Computed values

## Hg3NCl3 (Pm)
PET-OMat-S (machine-learned potential) results
cell volume per atom: 26.6 Å3/atom

## TaScP2 (I4_1/amd)
DFT (r2SCAN) results
cell volume per atom: 17.0 Å3/atom

## HfSi2S6 (P-31m)
PET-MAD-S 1.6+D3(BJ) (machine-learned potential) results
cell volume per atom: 20.0 Å3/atom

## Rh2CuNb3 (C2/m)
hybrid DFT (HSE06) results
cell volume per atom: 15.2 Å3/atom